Calculated properties

PdRu4Ti5 in P4/mmm, neutral titanium vacancy (site 2 of 3), 40 atoms per supercell, pure elements as reference by GGA-PBEsol -> formation energy E_f 3.4 eV
Al2Ga5InN8 in C222, neutral hydrogen at an interstitial site, 32 atoms per supercell, pure elements as reference by HSE (remark: doubtful: it includes the strain energy of another functional's geometry) -> formation energy E_f 3.0 eV
CoI3 in C2/m, neutral iodine vacancy (site 1 of 2), 32-atom supercell, I-rich conditions by r2SCAN+rVV10 (remark: doubtful: the reference from which the result counts may be unsound) -> formation energy E_f 1.7 eV
Ga2Zn3Sr in P6/mmm, neutral zinc vacancy, 36 atoms per supercell, pure elements as reference by MACE-MPA-0 (machine-learned potential) -> formation energy E_f 0.4 eV
AgFr2F6 in Fm-3m, neutral francium vacancy, 36 atoms per supercell, pure elements as reference by r²SCAN -> formation energy E_f 5.8 eV
PdCaSeO6 in P312, neutral hydrogen at an interstitial site, 27 atoms per supercell, pure elements as reference by r²SCAN -> formation energy E_f -0.2 eV
Sn2Cu2AgNi3 in P-4m2, neutral silver on the copper site, 32 atoms per supercell, pure elements as reference by GGA-PBEsol -> formation energy E_f 0.4 eV
TiNb2HfO8 in C2, neutral oxygen vacancy (next to 2 Nb and 1 Ti), 36 atoms per supercell, pure elements as reference by r²SCAN -> formation energy E_f 4.6 eV
BiTl2ScSe4 in P2/m, neutral bismuth on the thallium site (site 1 of 2), 32 atoms per supercell, pure elements as reference by PET-OMat-S (machine-learned potential) -> formation energy E_f 1.8 eV
ordered In0.875Ga0.125Sb in Pmm2, neutral hydrogen at an interstitial site, 32 atoms per supercell, pure elements as reference by mBEEF (remark: doubtful: it includes the strain energy of another functional's geometry) -> formation energy E_f 1.1 eV
AgScRb2F6 in Fm-3m, neutral silver on the rubidium site, 30 atoms per supercell, pure elements as reference by WC (remark: doubtful: the cell's symmetry or starting geometry may have kept it from a lower structure) -> formation energy E_f 5.2 eV
Ga3Ba4Ge in Pmm2, neutral barium vacancy (next to 8 Ba, 3 Ga and 4 Ge), 32 atoms per supercell, pure elements as reference by HSE (remark: doubtful: it includes the strain energy of another functional's geometry) -> formation energy E_f 2.0 eV
La2AuZn4Al3 in P-4m2, neutral La-on-Al antisite (4-fold site), 30-atom cell, from the pure elements by SevenNet-l3i5 (machine-learned potential) -> formation energy E_f 1.0 eV
Al7Ni2Co5 in P-1, neutral nickel vacancy, 28 atoms per supercell, pure elements as reference by r²SCAN (remark: doubtful) -> formation energy E_f 1.4 eV
Fe9Mo2Sc in R-3m, neutral iron vacancy (7-fold site), 36 atoms per supercell, pure elements as reference by GGA-PBEsol -> formation energy E_f 1.8 eV
Cu3RuS4 in I-42m, neutral copper on the ruthenium site, 32 atoms per supercell, pure elements as reference by GGA-PBEsol -> formation energy E_f 0.2 eV
Nb2Sn2S7Se in P3m1, neutral S vacancy (site 6 of 7), 36-atom cell, from the pure elements by vdW-DF2 (remark: doubtful: it includes the strain energy of another functional's geometry) -> formation energy E_f 2.5 eV
Ni7V in P-6m2, neutral vanadium on the nickel site (site 1 of 3), 24-atom supercell, Ni-rich conditions by GGA-PBEsol -> formation energy E_f -0.6 eV
Zr2MoAu in P4/mmm, neutral Mo vacancy, 32-atom cell, from the pure elements by AM05 (remark: doubtful: it includes the strain energy of another functional's geometry) -> formation energy E_f 1.8 eV
ordered InP0.8Sb0.2 in Cm, neutral indium vacancy (site 5 of 5), 30 atoms per supercell, pure elements as reference by r²SCAN -> formation energy E_f 4.5 eV
InSb5Se4Te5, neutral antimony on the selenium site (site 1 of 4) in a sheet, 30 atoms per supercell, pure elements as reference by PET-OMAD-S+D3(BJ) (machine-learned potential) -> formation energy E_f 0.9 eV
Al3Ga3N5As in P3m1, neutral aluminum vacancy (site 3 of 3), 48 atoms per supercell, pure elements as reference by r²SCAN (remark: doubtful) -> formation energy E_f -1.4 eV
Ag2LaO4 in I41/a, neutral oxygen interstitial, 28 atoms per supercell, pure elements as reference by HSE (remark: doubtful: it includes the strain energy of another functional's geometry) -> formation energy E_f 3.8 eV
PbLaCsF6 in P3, neutral hydrogen at an interstitial site, 27 atoms per supercell, pure elements as reference by GGA-PBEsol -> formation energy E_f 1.9 eV